DFT results

* cubic Mo (Im-3m), self-supporting film (orientation (100), thickness 1.1 nm), 7 atomic layers, with 10.1 Cl atoms/nm² adsorbed in an ordered layer on the top face, 300 K, current along [001]: RPBE on rescaled r2SCAN geometries (remark: not checked against measurements; the adsorbed atoms are so close that they probably repel and overlap) Sharvin conductance per unit width with EF shifted by -0.2 eV 11.7 G₀/nm, Sharvin conductance per unit width with EF shifted by -0.1 eV 12.2 G₀/nm, Sharvin conductance per unit width with EF shifted by +0.1 eV 12.9 G₀/nm, Sharvin conductance per unit width with EF shifted by +0.2 eV 13.0 G₀/nm
* gaseous TiMe⁻, triplet, anion of: methyltitanium: ωB97M-V//ωB97X-D3(BJ) (remark: the singlet is spin-contaminated, so the true gap is probably about twice this) E(singlet) − E(triplet) 0.42 eV
* free-standing rutile (P42/mnm) GeO2(101) slab with 6 cation layers, 2×1 cell, with 1 H2O taken up on each face per 46 Å² cell: r2SCAN+rVV10 (remark: not checked against measurements) average cation Bader charge in cation layer 1 from the surface (averaged over both surfaces) 2.49 e, average cation Bader charge in cation layer 2 from the surface (averaged over both surfaces) 2.59 e, average cation Bader charge in cation layer 3 from the surface (averaged over both surfaces) 2.59 e
* lanthanum-doped wurtzite GaN (8.33% of cation sites), stress-free, one quasi-random Ga44La4N48 cell, single domain: r2SCAN+rVV10 (remark: this method missed its lab check) piezoelectric strain coefficient d33 4.0 pm/V, piezoelectric strain coefficient d31 -2.1 pm/V, piezoelectric strain coefficient d15 -4.8 pm/V, substrate-clamped piezoelectric response d33,f along c 2.73 pm/V
* elementary step SiH2OC(CH3)(CHC(CH3)(O))* → SiHOC(CH3)(CHC(CH3)(O))* + H* over the Si-terminated CoSi2(111) slab: r2SCAN+rVV10//rev-vdW-DF2 (remark: the same calculation in rev-vdW-DF2 missed its lab check; no saddle, as the path falls straight to the products) maximum energy along the proposed reaction path, relative to the adsorbed reactant 0.20 eV
* pristine TiN(100), Si atom (in C3H9Si; bonded to 3 C, and to N of the surface) of reacted SiMe3Cl (split into C3H9Si (on N and Ti) and Cl (on Ti)), coverage 0.86 per nm²: PBEsol ΔSCF on r2SCAN+rVV10 geometries (remark: not checked against measurements; other products may be lower) chemical shift of the silicon 2p3/2 binding energy relative to Si with 3 C and one Cl as neighbours in chlorotrimethylsilane vapour, with the surface's pre-adsorption work function added -2.54 eV
* 3C-SiC (F-43m), Sc-on-Si substitution: r2SCAN with HSE06 band edges + a polaron self-interaction correction (remark: such peaks were too low in GaN; this method missed its lab check on levels) Eem (radiative e⁻ capture, initial charge 0) 1.16 eV
* gas-phase ligand-exchange reaction SiHCl3 + AlH(CH3)2 → SiH2Cl2 + Al(CH3)2Cl: PBE0-D3(BJ)//ωB97X-D3(BJ) (remark: not checked against measurements) ΔHr(T = 298 K) -78.2 kJ/mol
* 6-atom iridium nucleus on the clean TaC(100) surface, lowest form found, unreacted with the surface: PBEsol (remark: the same calculation in r2SCAN+rVV10 missed its lab check) energy released per atom when isolated adatoms aggregate into the cluster (positive if exothermic) 0.86 eV, excess energy per atom relative to the bulk metal 1.06 eV, cluster binding energy per atom with respect to atoms in vacuum (> 0 if bound) 7.32 eV, energy required to break up into separate 4- and 2-atom clusters on the surface 0.91 eV, energy required to break up into separate 3- and 3-atom clusters on the surface 0.68 eV
* substitutional tin (Sn_In) with additional hydrogen near the a-HfO2/a-In3GaZn2O8 heterointerface, 1.5 Å into the amorphous In3GaZn2O8 from interface 1: TASK (remark: one site in one model; the same calculation in HSE06 missed its lab check) E(+2/0) − EV, with EV of amorphous In3GaZn2O8 1.94 eV
* the gas-phase dissociation TeOF4⁻ → TeOF3 + F⁻: ωB97M-V//ωB97X-D3(BJ) (remark: not checked against measurements; unsure, as CCSD(T) disagrees) energy change on dissociation at 0 K 3.52 eV
* gas-phase ion-pair formation e⁻ + InH2(NEtMe) → InH(NEtMe)⁺ + H⁻ + e⁻: r2SCAN-D4//ωB97X-D3(BJ) (remark: not checked against measurements) thermodynamic threshold energy at 0 K 8.52 eV